{"formula": "Pb4TeSe3", "sg": "Cmmm", "xc": "HSE06", "calculated bandgap energy [eV]": 0.58}
{"formula": "Cs3MoF6", "sg": "No. 225", "xc": "r2SCAN+U", "zz component of the Mo electric-field-gradient tensor in its principal axis system [×10²¹ V/m²]": 0.00, "zz component of the F electric-field-gradient tensor in its principal axis system [×10²¹ V/m²]": 5.71, "F-site field-gradient asymmetry parameter": 0.00}
{"formula": "YSnO2N", "sg": "No. 185", "xc": "r2SCAN shifted to the HSE06 gap", "absorption threshold for vertical transitions at α = 1 μm⁻¹ [eV]": 3.33, "calculated absorption edge offset above Eg [eV]": 0.17, "absorption threshold for vertical transitions at α = 10 μm⁻¹ [eV]": 3.98, "direct contribution to the absorption coefficient at 589 nm [per μm]": 0.00, "ideal PCE at 0.5 μm absorber thickness (direct transitions only) [%]": 2.0}
{"formula": "ScFe2Ga2C", "sg": "No. 123", "xc": "r2SCAN", "⟨V_Bader⟩(Sc) [Å³]": 11.7, "⟨V_Bader⟩(Fe) [Å³]": 11.2, "⟨V_Bader⟩(Ga) [Å³]": 17.3, "⟨V_Bader⟩(C) [Å³]": 11.2}
{"formula": "KNa2CrF6", "sg": "No. 14", "xc": "r2SCAN+U", "⟨V_Bader⟩(K) [Å³]": 19.5, "⟨V_Bader⟩(Na) [Å³]": 8.7, "⟨V_Bader⟩(Cr) [Å³]": 7.5, "⟨V_Bader⟩(F) [Å³]": 15.7}
{"formula": "CsKBe2Cl6", "sg": "No. 15", "xc": "r2SCAN+rVV10 shifted to the HSE06 gap", "absorption threshold for vertical transitions at α = 1 μm⁻¹ [eV]": 7.22, "calculated absorption edge offset above Eg [eV]": 0.49, "absorption threshold for vertical transitions at α = 10 μm⁻¹ [eV]": 7.75, "direct contribution to the absorption coefficient at 589 nm [per μm]": 0.00, "ideal PCE at 0.5 μm absorber thickness (direct transitions only) [%]": 0.0}
{"formula": "Mn2TaAl", "sg": "No. 225", "xc": "r2SCAN", "calculated bandgap energy [eV]": 0.00}
{"formula": "ordered Sr0.25Ca0.75Te", "sg": "No. 65", "xc": "r2SCAN+rVV10", "dE_g/dP [meV/GPa]": -67.9, "calculated V(dE_g/dV) [eV]": 2.74, "calculated V(∂Eg^dir/∂V) [eV]": 2.74, "bulk modulus B [GPa]": 40.3}
{"formula": "ScTa2Ru5B2", "sg": "No. 65", "xc": "r2SCAN", "orbital-resolved DOS at EF for Sc 3d (eV⁻¹ per Sc atom)": 0.28, "orbital-resolved DOS at EF for Ta 5d (eV⁻¹ per Ta atom)": 0.30, "orbital-resolved DOS at EF for Ru 4d (eV⁻¹ per Ru atom)": 0.35, "orbital-resolved DOS at EF for B 2p (eV⁻¹ per B atom)": 0.13}
{"formula": "SrPd6Cu6", "sg": "No. 71", "xc": "r2SCAN", "plasma energy [eV]": 4.08, "vF,rms [×10⁵ m/s]": 5.48, "ρλ [×10⁻¹⁶ Ω m²]": 17.6, "smallest principal plasma frequency [eV]": 3.93, "largest principal value of ωp [eV]": 4.31, "resistivity–mean free path product along the best axis [×10⁻¹⁶ Ω m²]": 16.0}
{"formula": "Sr3Au2Sb2", "sg": "C2/m", "xc": "r2SCAN+rVV10", "absorptive part ε2 of the interband dielectric function averaged from 800 to 2500 nm": 9.1}
{"formula": "Hg3(SO4)2(OH)2·H2O", "sg": "No. 15", "xc": "r2SCAN+rVV10", "⟨V_Bader⟩(Hg) [Å³]": 18.8, "⟨V_Bader⟩(H) [Å³]": 1.6, "⟨V_Bader⟩(S) [Å³]": 3.5, "⟨V_Bader⟩(O) [Å³]": 13.9}
{"formula": "BaZrSe3 (barium zirconium selenide)", "sg": "No. 62", "xc": "r2SCAN+rVV10", "mh* along a [m0]": 0.36, "mh* along b [m0]": 0.63, "effective hole mass along the crystallographic c axis [m0]": 1.7}
{"formula": "ZrPd2Cu", "sg": "No. 59", "xc": "r2SCAN", "Fermi-level density of states [per eV per atom]": 0.37}
{"formula": "Rb6Te2O9", "sg": "No. 15", "xc": "r2SCAN", "per-atom electron population of the occupied O(2p) states": 5.1, "occupied O 2p band center relative to the valence band maximum [eV]": -2.52}
{"formula": "VO2 (vanadium dioxide)", "sg": "No. 1", "xc": "r2SCAN+U", "CBM effective mass [m0]": 4.90}
{"formula": "BiCrTeO6", "sg": "No. 163", "xc": "r2SCAN+U", "bulk modulus divided by modulus of rigidity": 2.12, "longitudinal elastic wave velocity (vl) [km s⁻¹]": 5.96, "S-wave velocity VS [km s⁻¹]": 3.21, "average acoustic velocity [km s⁻¹]": 3.58, "Debye temp. [K]": 455, "κ_min [W/m·K]": 1.3}
{"formula": "CuMnHfSe4", "sg": "No. 74", "xc": "r2SCAN", "G [GPa]": 24.5, "E-modulus [GPa]": 65.8, "ν": 0.34, "crystallographic density Dx [g/cc]": 6.56, "bulk modulus B [GPa]": 69.5, "universal anisotropy factor AU": 0.79}
{"formula": "LaFe6Si6", "sg": "No. 191", "xc": "r2SCAN", "plasma energy [eV]": 2.06, "vF,rms [×10⁵ m/s]": 2.41, "ρλ [×10⁻¹⁶ Ω m²]": 29.9, "smallest principal plasma frequency [eV]": 1.69, "largest principal value of ωp [eV]": 2.22, "resistivity–mean free path product along the best axis [×10⁻¹⁶ Ω m²]": 26.5}
{"formula": "C16H14AuI3N2S4", "sg": "No. 11", "xc": "r2SCAN+rVV10", "Bader partial charge averaged over N sites [e]": -1.31, "Bader partial charge averaged over H sites [e]": 0.08, "Bader partial charge averaged over Au sites [e]": 0.16, "Bader partial charge averaged over C sites [e]": 0.06, "Bader partial charge averaged over S sites [e]": 0.27, "Bader partial charge averaged over I sites [e]": -0.23}
{"formula": "C12H8CdN2O5", "sg": "No. 2", "xc": "r2SCAN+SOC", "valence-band spin splitting [meV]": 0.00, "valence-band spin-splitting strength αv [eV Å]": 0.00, "CB spin splitting [meV]": 0.00, "conduction-band spin-splitting coefficient α [eV Å]": 0.00}
{"formula": "Y6As2TeSe3", "sg": "No. 12", "xc": "r2SCAN+rVV10", "Fermi-level density of states [per eV per atom]": 0.32}
{"formula": "Ba2PrPaO6", "sg": "No. 14", "xc": "r2SCAN", "CBM effective mass [m0]": 37.00}
{"formula": "BaPd2InSi", "sg": "No. 129", "xc": "r2SCAN", "reflection dip wavelength λ_dip [nm]": 650, "dip reflectance [%]": 60}